DFT-r2SCAN gives Ca3Pd2Au2Ge4 [Immm] a 400–700 nm absorption cross section per volume of a sphere in water in the small-particle limit of 25 μm²/μm³ and a 700–1350 nm absorption cross section per volume of a sphere in water in the small-particle limit of 10 μm²/μm³.
DFT-r2SCAN predicts that Mn2NiIr [I-4m2] has a 400–700 nm absorption cross section per volume of a sphere in water in the small-particle limit of 10 μm²/μm³ and a 700–1350 nm absorption cross section per volume of a sphere in water in the small-particle limit of 3.1 μm²/μm³.
DFT-r2SCAN predicts that NbCoGa [P63/mmc] has a 400–700 nm absorption cross section per volume of a sphere in water in the small-particle limit of 13 μm²/μm³ and a 700–1350 nm absorption cross section per volume of a sphere in water in the small-particle limit of 3.9 μm²/μm³.
DFT-r2SCAN predicts that tetragonal CuAu2Zn [I4/mmm] has a 400–700 nm absorption cross section per volume of a sphere in water in the small-particle limit of 30 μm²/μm³ and a 700–1350 nm absorption cross section per volume of a sphere in water in the small-particle limit of 0.52 μm²/μm³.
DFT-r2SCAN gives hexagonal Nb2CuGa3 [P6_3/mmc] a 400–700 nm absorption cross section per volume of a sphere in water in the small-particle limit of 12 μm²/μm³ and a 700–1350 nm absorption cross section per volume of a sphere in water in the small-particle limit of 4.4 μm²/μm³.
DFT-r2SCAN predicts that tetragonal V3Cr2Al [P4/mmm] has a 400–700 nm absorption cross section per volume of a sphere in water in the small-particle limit of 7.9 μm²/μm³ and a 700–1350 nm absorption cross section per volume of a sphere in water in the small-particle limit of 3.2 μm²/μm³.
DFT-r2SCAN predicts that BaCu2As2 [P4/nmm] has a 400–700 nm absorption cross section per volume of a sphere in water in the small-particle limit of 14 μm²/μm³ and a 700–1350 nm absorption cross section per volume of a sphere in water in the small-particle limit of 12 μm²/μm³.
DFT-r2SCAN predicts that tetragonal SrIrN [P4_2/mmc] has a 400–700 nm absorption cross section per volume of a sphere in water in the small-particle limit of 26 μm²/μm³ and a 700–1350 nm absorption cross section per volume of a sphere in water in the small-particle limit of 5.5 μm²/μm³.
r2SCAN+rVV10 predicts that orthorhombic NaTeBr4 [Cccm] has a 400–700 nm absorption cross section per volume of a sphere in water in the small-particle limit of 45 μm²/μm³ and a 700–1350 nm absorption cross section per volume of a sphere in water in the small-particle limit of 7.4 μm²/μm³.
DFT-r2SCAN predicts that orthorhombic Ca3Pd2Au9 [Immm] has a 400–700 nm absorption cross section per volume of a sphere in water in the small-particle limit of 22 μm²/μm³ and a 700–1350 nm absorption cross section per volume of a sphere in water in the small-particle limit of 6.6 μm²/μm³.
DFT-r2SCAN predicts that monoclinic Ti2Nb5Mo4 [C2/m] has a 400–700 nm absorption cross section per volume of a sphere in water in the small-particle limit of 12 μm²/μm³ and a 700–1350 nm absorption cross section per volume of a sphere in water in the small-particle limit of 3.8 μm²/μm³.
DFT-r2SCAN predicts that tetragonal LaCuAlSi2 [I-4m2] has a 400–700 nm absorption cross section per volume of a sphere in water in the small-particle limit of 14 μm²/μm³ and a 700–1350 nm absorption cross section per volume of a sphere in water in the small-particle limit of 4.6 μm²/μm³.